DFT results

With r²SCAN, we obtain for an unsupported 1.76-nm-thick nanosheet with (101) faces, made of Ta₂Si in I4/mcm (27 atomic planes, both surfaces ending in Ta 0.34 Å above the adjacent Si plane as cut, current in the [11̄1̄] direction at 300 K, from atomic-sphere projections) a share of the ballistic conductance (layer 1 from the top, Ta) of 7.3 %, a share of the ballistic conductance (layer 2 from the top, Si) of 0.9 %, a share of the ballistic conductance (layer 3 from the top, Ta) of 7.0 %, a share of the ballistic conductance (layer 4 from the top, Ta) of 3.9 %, a share of the ballistic conductance (layer 5 from the top, Si) of 0.3 % and a share of the ballistic conductance (layer 6 from the top, Ta) of 5.4 %.

With r²SCAN, we obtain for an unsupported 1.09-nm-thick nanosheet with (110) faces, made of TaN in Fm3̄m (7-layer slab at 300 K, current in the [11̄0] direction, from site projections within atomic spheres) (remark: magnetic here, unlike the bulk, perhaps spuriously) a share of the ballistic conductance (layer 1 from the top, Ta/N) of 17.7 %, a share of the ballistic conductance (layer 2 from the top, Ta/N) of 12.4 %, a share of the ballistic conductance (layer 3 from the top, Ta/N) of 12.2 % and a share of the ballistic conductance (layer 4 from the top, Ta/N) of 15.3 %.